Crystal	Symmetry	System	Method	Specific surface energy [J/m^2]
Y₃BiO₇	P-1, #2	(120) slab	r2SCAN	1.1
CdTe₃	P-3m1, #164	(10-14) slab	r2SCAN+rVV10	0.0
Ba₁₅AgW₇ReO₄₀	Cm, #8	(201) slab	r2SCAN	0.6
RbNbW₂O₉	Cmm2, #35	(110) slab	r2SCAN	0.5
Cr3VO6	R-3	(0001) surface	r2SCAN+U	1.7
MgRh2Ge2	P-3m1	(10-11) surface	r2SCAN	1.1
NiAlBO₄	Pnma, #62	(010) slab	r2SCAN+U	1.4
Zr6Pd16Si7	R3m	(0001) surface	r2SCAN	1.6